First-principles data

SCAN predicts that LiHfNO in Pmmn (remark: doubtful: it includes the strain energy of another functional's geometry) has an energy of formation of -2.46 eV/atom.
r²SCAN predicts that Zr2AgZn in P4/mmm has an energy of formation of -0.14 eV/atom.
HSE06 gives BaAgZn2Ga in Imm2 (remark: doubtful: it includes the strain energy of another functional's geometry) an energy of formation of -0.25 eV/atom.
HSE06+D3(BJ) predicts that HfSn2S5Se in P3m1 has an energy of formation of -1.01 eV/atom.
PBEsol gives ScCuAl2 in P4/mmm an energy of formation of -0.37 eV/atom.
SevenNet-l3i5 (machine-learned potential) gives HfMo2SiC4 in P3m1 (remark: doubtful: it relaxed to a cell whose proportions differ from the given one's by over 8%) an energy of formation of 0.12 eV/atom.
HSE06 gives WIr3O8 in R-3 (remark: doubtful: it includes the strain energy of another functional's geometry) an energy of formation of -1.02 eV/atom.
HSE06 gives La4SnPb3O4 in I4mm an energy of formation of -2.24 eV/atom.